Simulation summary

An O atom (bonded to 2 In and 1 Ga at 1.88 to 2.08 Å) in amorphous In-Ga oxide (In:Ga = 1:1) (defect-free, quenched sample 8) was studied in HSE06 on r²SCAN geometries (remark: such values missed their lab check; a learned potential made the glass), where its ¹⁷O C_Q equals 5.96 MHz. an O vacancy with added H near the interface of amorphous HfO2 on amorphous Al2O3 (0.9 Å into the amorphous Al2O3 from interface 1) was studied in HSE06 hybrid DFT (remark: one site in one model; the passivant doesn't stay bonded at the defect; its depth differs with its charge; this method missed its lab check), where its isotropic Hf-177 hyperfine coupling constant of the atom with the largest spin density, charge state +2 equals 499.9 MHz. Within r²SCAN on r²SCAN+rVV10 geometries, an unsupported 6-cation-layer (111) slab cleaved from ferroelectric o-HfO₂ (Pca21) (polar axis c, with 1 × (OH⁻ added on the positive face and H⁺ added on the negative face), doped with 1 Ti for Hf per 45 Å² cell, dopants in the outermost cation layer at the polarization's negative face) (remark: the same calculation in r2SCAN+rVV10 missed its lab check) is found to have a segregation energy ΔE_seg with respect to the slab's middle layers (negative values favour segregation) of -0.290 eV per Ti. Within PW6B95-D3(BJ)//ωB97X-D3(BJ), the gas-phase oxidative addition Ru(CH2CHCH2)2 + HI → RuH(CH2CHCH2)2I (remark: the same calculation in ωB97M-V missed its lab check on transition metals' reaction enthalpies; a species has a lower, rearranged form) is found to have a ΔH of reaction at 298 K of -164.0 kJ/mol. gaseous CHF2CN (name: difluoroacetonitrile) was studied in binary-encounter-Bethe (BEB) theory on G0W0 levels//ωB97X-D3(BJ) (remark: not checked against measurements), where its electron-impact TICS at 200 eV equals 6.32 Å², its electron-impact TICS at 500 eV equals 4.05 Å² and its electron-impact TICS at 1000 eV equals 2.55 Å². Within HSE06 on r²SCAN+rVV10 geometries, 2H-MoS₂ (space group P63/mmc) with Sn replacing 4.17% of the Mo atoms (7.7×10²⁰ cm⁻³) (layered bulk, q = 0 dopants in a periodic supercell, cell fixed at the host r2SCAN+rVV10 lattice, dopant site mm2, spin-orbit coupling not included) (remark: not checked against measurements; another form is close in energy, and other methods may prefer it; the valence band edge is ill-defined) is found to have a computed minority-spin in-gap impurity band centroid above the valence band edge of 0.56 eV, a computed lower edge of the minority-spin impurity band in the gap relative to the VBM of 0.39 eV, a computed minority-spin in-gap impurity band maximum above the valence band edge of 0.75 eV, an occupancy of the minority-spin in-gap impurity band of 0.0 %, a fraction of the minority-spin in-gap impurity band localized on Sn of 3 % and a combined contribution of the sites adjacent to the Sn dopant to the spin-minority defect band in the gap of 7 %. Within HSE06 on r²SCAN geometries, a Ga atom (bonded to 4 O; 2.63 Å from the defect) at an O vacancy (charge 0; the missing O was bonded to 3 Ga; nearest metals Ga at 1.5 Å, Ga at 1.6 Å, Ga at 2.6 Å, In at 3.1 Å and Ga at 3.4 Å) in amorphous In-Ga oxide (In:Ga = 1:2) (remark: such values missed their lab check; a learned potential made the glass) is found to have a ⁷¹Ga QCC (C_Q) of 17.3 MHz. Ga replacing Si paired with interstitial Cu in low quartz (SiO₂) (charge 0, atom: O with 1 Si at 1.61 Å, 1 Ga at 1.87 Å and 1 Cu at 2.01 Å, 1.9 Å from the defect) was studied in r2SCAN meta-GGA, where its ground-state Bader charge of O equals -1.48 e and its change in O Bader charge relative to the perfect crystal equals 0.15 e. Within rev-vdW-DF2, the band of the bend of CH bonded to two C and Ru (the 5th highest in wavenumber of 6 such; 2 modes per cell) at the reacting site after the step RuCp2 → Ru(C5H5)* + C5H5* on clean (111) surface of copper (slab model with a cell area of 0.9 nm²) (remark: such values missed their lab check in r2SCAN+rVV10; the product may have lower forms) is found to have an intensity-weighted mean harmonic frequency of 858 cm^-1. Be [P63/mmc] (in shear on (10-10) along [-12-10], other stresses relaxed) was studied in RPBE (remark: not checked against measurements), where its engineering shear strain γ at the ideal shear strength equals 15.7 %. Al replacing Ge paired with Ga replacing Ge in rutile GeO₂ (charge 0, spin 1, about Cs symmetry, nucleus: Ga with 6 O at 1.87 to 2.06 Å, part of the defect, 2.06 Å from the atom with the most spin) was studied in HSE06 hybrid DFT (remark: the isotropic part lacks core polarization), where its ⁶⁹Ga A-tensor eigenvalue of least magnitude equals -35.3 MHz, its ⁶⁹Ga principal hyperfine coupling constant (second largest in magnitude) equals -36.1 MHz and its largest-magnitude principal value of the ⁶⁹Ga hyperfine tensor equals -38.0 MHz. Within r²SCAN-D4//ωB97X-D3(BJ), the gas-phase dissociation Te(tBu)Cl → Te(tBu) + Cl (remark: not checked against measurements) is found to have a dissociation energy at 0 K of 2.74 eV. A free-standing 1.74 nm thick (110) film of TaC [Fm3̄m] (number of atomic layers N = 11) was studied in PBEsol + non-self-consistent spin-orbit coupling on rescaled r²SCAN geometries, where its Fermi-level DOS per atom equals 0.360 states/(eV atom). La on Hf's site next to Mg on Hf's site in HfZrO4 [Pc] (polar orthorhombic phase, Hf and Zr in alternate (001) planes, charge 0, spin 1/2, about C1 symmetry, nucleus: Hf with 8 O at 2.04 to 2.58 Å, 2.58 Å from the atom with the most spin) was studied in r²SCAN on HSE06 geometries (remark: a lower, rearranged state exists), where its atomic spin population (Voronoi partitioning) equals -0.009 electrons. C replacing O paired with Y replacing Zr in m-ZrO₂ (charge state 0, total spin 1/2, O site with CN = 3 (avg. O–Zr 2.09 Å), point group ≈ C1) was studied in DD-PBE0 on HSE06 geometries, where its total spin population on the C atoms equals 0.69 electrons, its total spin population on the O atoms equals 0.22 electrons, its total spin population on the Y atoms equals 0.00 electrons and its total spin population on the Zr atoms equals 0.08 electrons. Zn replacing Al paired with an Al vacancy in w-AlN (charge -1, spin 3/2, about Cs symmetry, nucleus: N with 3 Al at 1.86 to 1.89 Å, 3.49 Å from the atom with the most spin, mean of 2 alike) was studied in r²SCAN on HSE06 geometries, where its C_Q(¹⁴N) equals 4.85 MHz and its atomic spin population (Voronoi partitioning) equals 0.729 electrons. the (10-15) twin boundary in WC-type WC was studied in r²SCAN + Landauer transport (remark: this method missed its lab check on pure metals' clean boundaries; a lower structure may exist), where its resistance–area product (RA) equals 14.9 fΩ m², its mean electron reflectance equals 77.8 % and its areal Landauer conductance equals 0.05234 ×10¹⁵ S/m². Within rev-vdW-DF2, atomic O adlayer on Si/Ti-terminated Ti₅Si₃(0001) (periodic surface cell of 1.44 square nanometres) (remark: lies above a mixture of thinner and denser layers in rev-vdW-DF2; the program warned about an electronic state) is found to have an electron work function at a surface coverage of 8.3 nm⁻² of 5.00 eV, an average Bader charge per adsorbate at a coverage of 8.3 nm⁻² of -1.40 e, an electron work function at a surface coverage of 10.4 nm⁻² of 5.19 eV, an average Bader charge per adsorbate at a coverage of 10.4 nm⁻² of -1.40 e, an electron work function at a surface coverage of 12.5 nm⁻² of 5.37 eV and an average Bader charge per adsorbate at a coverage of 12.5 nm⁻² of -1.39 e. H₂* + I* → HI* + H* on Mo(110) (6.2 I/nm² precoverage) (periodic surface cell of 1.12 square nanometres) was studied in RPBE//rev-vdW-DF2 (remark: not checked against measurements), where its reaction energy with each species adsorbed separately equals 1.04 eV. An O atom (neighbours Ga at 1.83 Å (which has 4 O), Ga at 1.88 Å (5 O), Zn at 2.04 Å (5 O), Ga at 2.13 Å (5 O)) in a-GaZnO (Ga:Zn = 5:1) (defect-free, melt-quenched sample 6, broadened by 1 eV, energy scale aligned to the experimental peak of ZnO) was studied in LAK with a full core hole on r²SCAN geometries (remark: not checked against measurements; a learned potential made the glass), where its O K-edge absorption cross section at the 1st of 2 peaks equals 1.29 Mb and its cross section at the 2nd of 2 maxima in the O K-edge NEXAFS equals 0.78 Mb. monolayer 1T-SnS₂ (free-standing) containing CO_S was studied in HSE06 hybrid DFT (remark: the defect holds the carrier little better than the perfect sheet does; the same atoms are lower as another defect; a charge is only barely stable; such values missed their lab check), where its E(2+/+) - E_VBM equals 0.26 eV, its E_CBM - E(2+/+) equals 2.26 eV and its (+2/+1) transition level referenced to vacuum equals -7.18 eV. grain-boundary diffusion of Ag along the Σ11 (113)[11̄0] symmetric tilt boundary of fcc Rh was studied in r2SCAN meta-GGA (remark: this method missed its lab check), where its E_seg relative to the most stable bulk Rh site (negative = bound) equals -0.36 eV. the aqueous cleavage of the Ge-Ge bond of GeH-Ge at a corner of a ten-atom cage cut from germanium and capped with H, as on a (111) face (a cluster model of germanium) by water (in neat water with 3 additional explicit waters, direct route without adduct formation) was studied in LC-ωPBE-D3(BJ)/SMD//B3LYP-D4 (remark: this method missed its lab check; no saddle was found, so a constrained structure stands in for it), where its free energy of TS1 (forming Ge-O, breaking Ge-Ge) relative to isolated reactants at 25 °C equals 185.9 kJ/mol. Within r²SCAN molecular dynamics, one impact of a neutral 25 eV F atom on bare Si(100), with buckled dimers (p(2×2)) (incident along the normal, aimed at a point 0.1 Å from the highest Si atom, on a line that passes 0.10 Å from Si at the top and 1.82 Å from Si 1.4 Å below the top, slab at 0 K) (remark: the pseudopotentials make the closest collision's repulsion too low; one trajectory, not a mean) is found to have a distance of closest approach between the projectile and any Si atom of 1.03 Å and a largest kinetic energy acquired by a recoiling Si atom of the target of 27.45 eV. Within ωB97M-V//r²SCAN+rVV10, the reaction O-AlMe(OiPr)* + O3 → O-Al(OiPr)(OOOMe)* (oxidant's insertion; following O-H* + AlMe2(OiPr) → O-AlMe(OiPr)* + CH4; the grafted Al is bonded to one O and one OH of the surface) on α-Al₂O₃(0001), hydroxylated, 15.3 bridging OH groups/nm² (1.37 nm² simulation cell) (remark: not checked against measurements; a barrierless path may exist; a higher saddle may lie on the way; a lower path may exist; one determinant describes ozone poorly; the saddle covers only a later part of the step; the saddle covers only part of the step; the saddle may be that of another motion) is found to have a reverse activation energy of 2.67 eV. gaseous Ti(NH2)(NMe2)2 (name: amidobis(dimethylamido)titanium) was studied in G0W0@ωB97X-D3(BJ)//ωB97X-D3(BJ) (remark: not checked against measurements), where its binding energy of occupied level 19 counted down from the HOMO, degenerate levels counted once equals 26.9 eV. Ta on W's site next to interstitial H in 2H-WS2 [P63/mmc] (2H polytype, at the measured lattice, charge 0, atom: Ta with 1 H at 1.91 Å and 6 S at 2.42 to 2.47 Å, part of the defect) was studied in r2SCAN meta-GGA, where its ground-state Bader charge of Ta equals 1.76 e. Within r²SCAN ΔSCF on r²SCAN+rVV10 geometries, a C atom (in C2H6N; bonded to 3 H and N; 1.7 Å above the adsorbate-free surface's top heavy atom) of reacted Ti(NMe2)4 (split into C6H18N3Ti (on N and Si) and C2H6N (on Si)) on bare β-Si₃N₄ (0001) surface (0.67 nm⁻² coverage) (remark: not checked against measurements; the surface is metastable, as it has a lower form; other products may be lower) is found to have a C 1s BE shift, ref. C bonded to 3 H and N in gaseous Ti(NMe2)4, averaged over 8 such atoms of -0.44 eV, an initial-state part of the C 1s shift (relative to C bonded to 3 H and N in gaseous Ti(NMe2)4, a mean over 8 such atoms) of 0.66 eV and a final-state (screening) part of the C 1s shift (relative to C bonded to 3 H and N in gaseous Ti(NMe2)4, a mean over 8 such atoms) of -1.10 eV. A Zn atom (bonded to 4 O; 3.83 Å from the defect) at interstitial H (charge -1; as H on metal; nearest metals In at 1.9 Å, In at 2.0 Å, In at 3.0 Å, Zn at 3.5 Å and Zn at 3.6 Å) in amorphous oxide with a metal composition of In:Ga:Zn = 2:1:3 was studied in r2SCAN meta-GGA (remark: such values missed their lab check; a learned potential made the glass; usually not the lowest form at this charge; includes a lasting rearrangement of the glass), where its QCC C_Q for Zn-67 equals 39.9 MHz and its asymmetry parameter of the nuclear quadrupole interaction equals 0.21. An O atom (bonded to 3 Ga; 3.09 Å from the defect) at an O vacancy (charge 0; the missing O was bonded to 3 Ga; nearest metals Ga at 1.4 Å, Ga at 1.5 Å, Ga at 2.8 Å, Ga at 3.2 Å and Ga at 3.3 Å) in Ga₂O₃ in the amorphous phase was studied in HSE06 on r²SCAN geometries (remark: such values missed their lab check; a learned potential made the glass), where its ¹⁷O C_Q equals 5.75 MHz. Within HSE06 on r²SCAN geometries, an In atom (bonded to 6 O; to 7 O without the defect; 2.42 Å from the defect) at interstitial H (charge -1; as a hydroxyl; nearest metals Ga at 2.2 Å, Zn at 2.3 Å, In at 2.4 Å, In at 3.0 Å and In at 3.0 Å) in amorphous oxide with a metal composition of In:Ga:Zn = 2:1:1 (remark: such values missed their lab check, which had only other elements; a learned potential made the glass; it may ionize in a larger cell; metals trap two of the electrons, and in HSE06 such forms are almost never as stable as charge +1; the sign means little, as η is near 1) is found to have a ¹¹⁵In nuclear quadrupole coupling constant (C_Q) of -168 MHz. an extra Zr atom in amorphous Ti42Si8N50 (relaxed from the largest voids, mean over sites) was studied in PBEsol on r²SCAN geometries (remark: not checked against measurements; a learned potential made the glass), where its solution energy relative to bulk Zr equals -2.07 eV.